Computed values

amorphous gallium zinc oxide with an atomic Ga:Zn ratio of 2:1, Ga atom (neighbours O at 1.82, 1.84, 1.88 and 1.89 Å; nearest metal Zn at 3.06 Å; 4.66 Å from the defect) at an O vacancy (charge +1; the missing O was bonded to 2 Ga and 2 Zn; nearest metals Ga at 1.8 Å, Ga at 2.0 Å, Zn at 2.5 Å, Zn at 2.5 Å and Zn at 2.8 Å)
functional: HSE06 on r2SCAN geometries
remark: a learned potential made the glass; this form is never the stable one in HSE06
l = 0 component of the spin population in the atom's PAW augmentation sphere: 0.001 electrons
p component of the local spin magnetization in the PAW sphere: 0.001 electrons
n_d↑ − n_d↓ in the atom's PAW sphere: 0.000 electrons

amorphous gallium zinc oxide with an atomic Ga:Zn ratio of 1:1, Ga atom (neighbours O at 1.82, 1.82, 1.85 and 1.90 Å; nearest metal Zn at 3.07 Å; 4.17 Å from the defect) at an O vacancy holding two H (charge +1; as H2; the missing O was bonded to 2 Ga and 2 Zn; nearest metals Ga at 1.9 Å, Zn at 2.4 Å, Zn at 3.0 Å, Zn at 3.0 Å and Ga at 3.1 Å)
functional: r2SCAN
remark: a learned potential made the glass; this form is never the stable one in HSE06
l = 0 component of the spin population in the atom's PAW augmentation sphere: 0.003 electrons
p component of the local spin magnetization in the PAW sphere: 0.002 electrons
n_d↑ − n_d↓ in the atom's PAW sphere: 0.001 electrons

amorphous-phase InGaZnO4, O atom (neighbours Ga at 1.86 Å (which has 4 O), Zn at 2.07 Å (4 O), Ga at 2.18 Å (5 O), In at 2.27 Å (5 O); 2.53 Å from the defect) at an O vacancy (charge +1; the missing O was bonded to 1 In, 1 Ga and 1 Zn; nearest metals Ga at 1.8 Å, In at 2.1 Å, Zn at 2.7 Å, Zn at 3.0 Å and Ga at 3.4 Å)
functional: LAK on r2SCAN geometries
remark: a learned potential made the glass; this form is never the stable one in HSE06
l = 0 component of the spin population in the atom's PAW augmentation sphere: 0.011 electrons
p component of the local spin magnetization in the PAW sphere: 0.069 electrons

amorphous In-Ga-Zn-O (In:Ga:Zn = 1:2:1), Ga atom (neighbours O at 1.84, 1.87 and 1.91 Å; nearest metal Ga at 3.04 Å; 1.8 Å from the defect) with the most spin in its sphere at an O vacancy (charge +1; the missing O was bonded to 1 In, 2 Ga and 1 Zn; nearest metals Ga at 1.8 Å, In at 1.9 Å, Ga at 2.5 Å, Zn at 2.6 Å and Ga at 3.8 Å)
functional: HSE06 on r2SCAN geometries
remark: a learned potential made the glass; this form is never the stable one in HSE06
l = 0 component of the spin population in the atom's PAW augmentation sphere: 0.079 electrons
p component of the local spin magnetization in the PAW sphere: 0.087 electrons
n_d↑ − n_d↓ in the atom's PAW sphere: 0.009 electrons

amorphous indium gallium oxide with an atomic In:Ga ratio of 2:1, In atom (neighbours O at 2.02, 2.07, 2.09, 2.13 and 2.21 Å; nearest metal In at 3.08 Å; 5.3 Å from the defect) at an O vacancy (charge +1; the missing O was bonded to 2 In and 2 Ga; nearest metals Ga at 1.8 Å, Ga at 1.9 Å, In at 2.6 Å, In at 2.9 Å and Ga at 3.4 Å)
functional: r2SCAN
remark: a learned potential made the glass; this form is never the stable one in HSE06
l = 0 component of the spin population in the atom's PAW augmentation sphere: 0.002 electrons
p component of the local spin magnetization in the PAW sphere: 0.003 electrons
n_d↑ − n_d↓ in the atom's PAW sphere: 0.001 electrons

amorphous In-Ga-Zn oxide (In:Ga:Zn = 1:3:2), O atom (neighbours Ga at 1.82 Å (which has 3 O), In at 2.08 Å (5 O), In at 2.14 Å (6 O); 3.2 Å from the defect) at an O vacancy holding one H (charge 0; as H on metal; the missing O was bonded to 1 In, 1 Ga and 1 Zn; nearest metals Zn at 1.8 Å, Ga at 1.8 Å, In at 2.5 Å, Ga at 3.1 Å and Zn at 3.2 Å)
functional: r2SCAN
remark: a learned potential made the glass; this form is never the stable one in HSE06
l = 0 component of the spin population in the atom's PAW augmentation sphere: 0.005 electrons
p component of the local spin magnetization in the PAW sphere: 0.045 electrons

amorphous indium zinc oxide with an atomic In:Zn ratio of 1:1, O atom (neighbours Zn at 1.87 Å (which has 4 O), In at 2.08 Å (6 O), In at 2.20 Å (6 O); 2.63 Å from the defect) at an O vacancy (charge +1; the missing O was bonded to 1 In and 3 Zn; nearest metals In at 1.8 Å, Zn at 1.9 Å, Zn at 2.2 Å, Zn at 2.6 Å and Zn at 3.3 Å)
functional: LAK on r2SCAN geometries
remark: a learned potential made the glass; it may ionize in a larger cell; this form is never the stable one in HSE06
l = 0 component of the spin population in the atom's PAW augmentation sphere: 0.006 electrons
p component of the local spin magnetization in the PAW sphere: 0.058 electrons

amorphous gallium zinc oxide with an atomic Ga:Zn ratio of 1:5, Zn atom (neighbours O at 1.87, 1.92, 2.16 and 2.20 Å; nearest metal Zn at 2.84 Å; 4.93 Å from the defect) at an O vacancy (charge +1; the missing O was bonded to 4 Zn; nearest metals Zn at 1.6 Å, Zn at 2.1 Å, Zn at 2.7 Å, Zn at 2.7 Å and Ga at 3.2 Å)
functional: HSE06 on r2SCAN geometries
remark: a learned potential made the glass; this form is never the stable one in HSE06
l = 0 component of the spin population in the atom's PAW augmentation sphere: 0.002 electrons
p component of the local spin magnetization in the PAW sphere: 0.002 electrons
n_d↑ − n_d↓ in the atom's PAW sphere: 0.001 electrons

amorphous indium gallium oxide with an atomic In:Ga ratio of 1:2, In atom (neighbours O at 2.07, 2.15, 2.19, 2.20, 2.32 and 2.45 Å; nearest metal Ga at 3.00 Å; 4.17 Å from the defect) at an O vacancy (charge +1; the missing O was bonded to 1 In and 3 Ga; nearest metals Ga at 2.1 Å, In at 2.1 Å, Ga at 2.2 Å, Ga at 2.4 Å and Ga at 3.2 Å)
functional: LAK on r2SCAN geometries
remark: a learned potential made the glass; it may ionize in a larger cell; this form is never the stable one in HSE06
l = 0 component of the spin population in the atom's PAW augmentation sphere: 0.003 electrons
p component of the local spin magnetization in the PAW sphere: 0.001 electrons
n_d↑ − n_d↓ in the atom's PAW sphere: 0.000 electrons

amorphous In-Ga-Zn-O (In:Ga:Zn = 1:1:4), In atom (neighbours O at 2.08, 2.13, 2.15, 2.17 and 2.32 Å; nearest metal Ga at 3.02 Å; 3.09 Å from the defect) at an O vacancy (charge +1; the missing O was bonded to 2 In and 2 Zn; nearest metals In at 1.7 Å, Zn at 2.0 Å, Zn at 2.3 Å, Ga at 3.0 Å and In at 3.1 Å)
functional: LAK on r2SCAN geometries
remark: a learned potential made the glass; this form is never the stable one in HSE06
l = 0 component of the spin population in the atom's PAW augmentation sphere: 0.001 electrons
p component of the local spin magnetization in the PAW sphere: -0.001 electrons
n_d↑ − n_d↓ in the atom's PAW sphere: 0.000 electrons

amorphous In-Zn oxide (In:Zn = 5:1), In atom (neighbours O at 2.12, 2.15, 2.16, 2.20, 2.25 and 2.49 Å; nearest metal Zn at 3.04 Å; 5.0 Å from the defect) at an O vacancy (charge +1; the missing O was bonded to 3 In; nearest metals In at 2.1 Å, In at 2.5 Å, In at 2.6 Å, In at 3.1 Å and In at 3.3 Å)
functional: LAK on r2SCAN geometries
remark: a learned potential made the glass; it may ionize in a larger cell; this form is never the stable one in HSE06
l = 0 component of the spin population in the atom's PAW augmentation sphere: 0.003 electrons
p component of the local spin magnetization in the PAW sphere: 0.000 electrons
n_d↑ − n_d↓ in the atom's PAW sphere: 0.000 electrons

amorphous-phase Ga2O3, O atom (neighbours Ga at 1.89 Å (which has 3 O), Ga at 1.91 Å (5 O), Ga at 2.22 Å (5 O), Ga at 2.32 Å (5 O); 3.08 Å from the defect) at an O vacancy holding one H (charge 0; as H on metal; the missing O was bonded to 3 Ga; nearest metals Ga at 1.7 Å, Ga at 1.8 Å, Ga at 2.1 Å, Ga at 3.4 Å and Ga at 3.4 Å)
functional: HSE06 on r2SCAN geometries
remark: a learned potential made the glass; this form is never the stable one in HSE06
l = 0 component of the spin population in the atom's PAW augmentation sphere: 0.005 electrons
p component of the local spin magnetization in the PAW sphere: 0.069 electrons

amorphous In-Ga-Zn-O (In:Ga:Zn = 5:1:6), In atom (neighbours O at 2.09, 2.13, 2.19, 2.29, 2.45 and 2.54 Å; nearest metal Zn at 2.98 Å; 5.24 Å from the defect) at an O vacancy (charge +1; the missing O was bonded to 1 In and 3 Zn; nearest metals In at 2.0 Å, Zn at 2.4 Å, Zn at 2.5 Å, Zn at 2.7 Å and Zn at 3.7 Å)
functional: HSE06 on r2SCAN geometries
remark: a learned potential made the glass; this form is never the stable one in HSE06
l = 0 component of the spin population in the atom's PAW augmentation sphere: 0.001 electrons
p component of the local spin magnetization in the PAW sphere: 0.001 electrons
n_d↑ − n_d↓ in the atom's PAW sphere: 0.000 electrons

amorphous In-Zn oxide (In:Zn = 1:2), Zn atom (neighbours O at 1.90, 1.92 and 1.95 Å; H at 1.78 Å; nearest metal Zn at 2.76 Å; 1.78 Å from the defect) at interstitial H (charge 0; as H on metal; nearest metals Zn at 1.7 Å, Zn at 1.8 Å, In at 2.8 Å, Zn at 2.9 Å and Zn at 3.3 Å)
functional: r2SCAN
remark: a learned potential made the glass; the structure isn't a minimum in HSE06; this form is never the stable one in HSE06
l = 0 component of the spin population in the atom's PAW augmentation sphere: -0.006 electrons
p component of the local spin magnetization in the PAW sphere: 0.009 electrons
n_d↑ − n_d↓ in the atom's PAW sphere: 0.046 electrons

amorphous gallium zinc oxide with an atomic Ga:Zn ratio of 5:1, Ga atom (neighbours O at 1.86, 1.86, 1.88 and 1.89 Å; nearest metal Ga at 2.94 Å; 4.07 Å from the defect) at an O vacancy holding two H (charge +1; as one H on metal and a hydroxyl; the missing O was bonded to 3 Ga; nearest metals Ga at 1.8 Å, Ga at 1.9 Å, Ga at 2.3 Å, Zn at 2.8 Å and Ga at 3.0 Å)
functional: LAK on r2SCAN geometries
remark: a learned potential made the glass; this form is never the stable one in HSE06
l = 0 component of the spin population in the atom's PAW augmentation sphere: 0.002 electrons
p component of the local spin magnetization in the PAW sphere: 0.000 electrons
n_d↑ − n_d↓ in the atom's PAW sphere: 0.000 electrons

amorphous In-Ga-Zn-O (In:Ga:Zn = 1:1:2), O atom (neighbours Ga at 1.84 Å (which has 4 O), Ga at 1.88 Å (3 O), Zn at 1.99 Å (4 O); 2.9 Å from the defect) at an O vacancy (charge +1; the missing O was bonded to 2 Ga and 1 Zn; nearest metals Ga at 1.7 Å, Ga at 2.2 Å, Ga at 3.1 Å, Zn at 3.3 Å and Zn at 3.4 Å)
functional: LAK on r2SCAN geometries
remark: a learned potential made the glass; this form is never the stable one in HSE06
l = 0 component of the spin population in the atom's PAW augmentation sphere: 0.011 electrons
p component of the local spin magnetization in the PAW sphere: 0.059 electrons

amorphous In-Ga-Zn oxide (In:Ga:Zn = 2:3:1), O atom (neighbours Ga at 1.88 Å (which has 4 O), Ga at 2.09 Å (3 O), Zn at 2.12 Å (5 O), In at 2.16 Å (4 O); 2.49 Å from the defect) at an O vacancy (charge +1; the missing O was bonded to 1 In and 2 Ga; nearest metals Ga at 1.7 Å, In at 2.1 Å, Ga at 2.3 Å, Ga at 3.2 Å and Ga at 3.7 Å)
functional: LAK on r2SCAN geometries
remark: a learned potential made the glass; this form is never the stable one in HSE06
l = 0 component of the spin population in the atom's PAW augmentation sphere: 0.007 electrons
p component of the local spin magnetization in the PAW sphere: 0.042 electrons

amorphous In-Ga-Zn-O (In:Ga:Zn = 2:1:1), In atom (neighbours O at 2.04, 2.12, 2.18, 2.27 and 2.27 Å; nearest metal Ga at 3.03 Å; 2.42 Å from the defect) at an O vacancy (charge +1; the missing O was bonded to 2 In and 1 Ga; nearest metals Ga at 1.8 Å, In at 2.1 Å, In at 2.4 Å, In at 2.8 Å and Ga at 3.4 Å)
functional: r2SCAN
remark: a learned potential made the glass; this form is never the stable one in HSE06
l = 0 component of the spin population in the atom's PAW augmentation sphere: 0.003 electrons
p component of the local spin magnetization in the PAW sphere: 0.002 electrons
n_d↑ − n_d↓ in the atom's PAW sphere: 0.001 electrons

amorphous indium gallium oxide with an atomic In:Ga ratio of 1:5, H atom (neighbours Ga at 1.64 Å (which has 4 O), Ga at 1.83 Å (4 O); nearest O at 2.41 and 2.60 Å) at an O vacancy holding one H (charge 0; as H on metal; the missing O was bonded to 3 Ga; nearest metals Ga at 1.7 Å, Ga at 1.9 Å, Ga at 2.2 Å, In at 3.1 Å and Ga at 3.4 Å)
functional: LAK on r2SCAN geometries
remark: a learned potential made the glass; this form is never the stable one in HSE06
l = 0 component of the spin population in the atom's PAW augmentation sphere: 0.003 electrons

amorphous gallium zinc oxide with an atomic Ga:Zn ratio of 1:2, Ga atom (neighbours O at 1.84, 1.85, 1.88 and 1.95 Å; nearest metal Zn at 2.81 Å; 2.1 Å from the defect) at an O vacancy holding one H (charge 0; as H on metal; the missing O was bonded to 3 Ga; nearest metals Ga at 1.7 Å, Ga at 1.9 Å, Ga at 2.1 Å, Zn at 2.6 Å and Zn at 3.4 Å)
functional: r2SCAN
remark: a learned potential made the glass; it may ionize in a larger cell; this form is never the stable one in HSE06
l = 0 component of the spin population in the atom's PAW augmentation sphere: 0.010 electrons
p component of the local spin magnetization in the PAW sphere: 0.015 electrons
n_d↑ − n_d↓ in the atom's PAW sphere: 0.009 electrons

amorphous indium zinc oxide with an atomic In:Zn ratio of 1:3, O atom (neighbours Zn at 1.90 Å (which has 3 O), Zn at 1.95 Å (4 O), In at 2.08 Å (5 O); 2.34 Å from the defect) at interstitial H (charge 0; as H on metal; nearest metals Zn at 1.7 Å, Zn at 1.9 Å, In at 2.1 Å, In at 2.7 Å and Zn at 3.1 Å)
functional: HSE06 on r2SCAN geometries
remark: a learned potential made the glass; the structure isn't a minimum in HSE06; this form is never the stable one in HSE06
l = 0 component of the spin population in the atom's PAW augmentation sphere: 0.004 electrons
p component of the local spin magnetization in the PAW sphere: 0.098 electrons

amorphous In-Ga-Zn oxide (In:Ga:Zn = 2:1:2), O atom (neighbours Zn at 1.97 Å (which has 4 O), Ga at 2.02 Å (5 O), In at 2.13 Å (5 O), In at 2.17 Å (4 O); 3.69 Å from the defect) at an O vacancy (charge +1; the missing O was bonded to 2 In and 2 Zn; nearest metals In at 2.3 Å, In at 2.3 Å, Zn at 2.7 Å, Zn at 3.1 Å and In at 3.7 Å)
functional: LAK on r2SCAN geometries
remark: a learned potential made the glass; it may ionize in a larger cell; this form is never the stable one in HSE06
l = 0 component of the spin population in the atom's PAW augmentation sphere: 0.005 electrons
p component of the local spin magnetization in the PAW sphere: 0.031 electrons

amorphous In-Ga-Zn-O (In:Ga:Zn = 1:4:1), O atom (neighbours Ga at 1.81 Å (which has 4 O), Zn at 1.92 Å (4 O), Zn at 1.98 Å (5 O); 2.43 Å from the defect) at interstitial H (charge 0; as H on metal; nearest metals Zn at 1.7 Å, Zn at 1.8 Å, Ga at 2.9 Å, Ga at 3.0 Å and In at 3.1 Å)
functional: LAK on r2SCAN geometries
remark: a learned potential made the glass; the structure isn't a minimum in HSE06; this form is never the stable one in HSE06
l = 0 component of the spin population in the atom's PAW augmentation sphere: 0.005 electrons
p component of the local spin magnetization in the PAW sphere: 0.116 electrons

amorphous In-Ga-Zn-O (In:Ga:Zn = 4:2:3), O atom (neighbours Zn at 1.98 Å (which has 4 O), Zn at 2.01 Å (5 O), In at 2.13 Å (5 O), In at 2.24 Å (5 O); 2.95 Å from the defect) at an O vacancy (charge +1; the missing O was bonded to 4 In; nearest metals In at 2.2 Å, In at 2.3 Å, In at 2.4 Å, In at 2.5 Å and In at 3.2 Å)
functional: HSE06 on r2SCAN geometries
remark: a learned potential made the glass; it may ionize in a larger cell; this form is never the stable one in HSE06
l = 0 component of the spin population in the atom's PAW augmentation sphere: 0.006 electrons
p component of the local spin magnetization in the PAW sphere: 0.034 electrons

amorphous indium gallium oxide with an atomic In:Ga ratio of 1:1, In atom (neighbours O at 2.04, 2.05, 2.10 and 2.28 Å; nearest metal Ga at 3.07 Å; 2.33 Å from the defect) at an O vacancy holding one H (charge 0; as H on metal; the missing O was bonded to 3 In and 1 Ga; nearest metals In at 1.6 Å, Ga at 2.2 Å, In at 2.3 Å, In at 3.3 Å and Ga at 3.6 Å)
functional: r2SCAN
remark: a learned potential made the glass; this form is never the stable one in HSE06
l = 0 component of the spin population in the atom's PAW augmentation sphere: 0.025 electrons
p component of the local spin magnetization in the PAW sphere: 0.034 electrons
n_d↑ − n_d↓ in the atom's PAW sphere: 0.013 electrons

amorphous In-Zn oxide (In:Zn = 2:1), In atom (neighbours O at 2.07, 2.09, 2.18 and 2.26 Å; H at 2.33 Å; nearest metal Zn at 2.84 Å; 1.97 Å from the defect) at an O vacancy holding one H (charge 0; as H on metal; the missing O was bonded to 2 In and 1 Zn; nearest metals In at 2.0 Å, In at 2.0 Å, Zn at 3.0 Å, Zn at 3.3 Å and In at 3.7 Å)
functional: r2SCAN
remark: a learned potential made the glass; it may ionize in a larger cell; this form is never the stable one in HSE06
l = 0 component of the spin population in the atom's PAW augmentation sphere: 0.012 electrons
p component of the local spin magnetization in the PAW sphere: 0.011 electrons
n_d↑ − n_d↓ in the atom's PAW sphere: 0.004 electrons

amorphous In-Ga-Zn oxide (In:Ga:Zn = 5:1:3), In atom (neighbours O at 2.15, 2.15, 2.23, 2.24 and 2.32 Å; nearest metal Ga at 2.98 Å; 2.12 Å from the defect) with the most spin in its sphere at an O vacancy (charge +1; the missing O was bonded to 2 In and 2 Zn; nearest metals Zn at 1.7 Å, In at 2.1 Å, In at 2.2 Å, Zn at 2.9 Å and Zn at 3.4 Å)
functional: LAK on r2SCAN geometries
remark: a learned potential made the glass; the structure isn't a minimum in HSE06; it may ionize in a larger cell; this form is never the stable one in HSE06
l = 0 component of the spin population in the atom's PAW augmentation sphere: 0.049 electrons
p component of the local spin magnetization in the PAW sphere: 0.040 electrons
n_d↑ − n_d↓ in the atom's PAW sphere: 0.009 electrons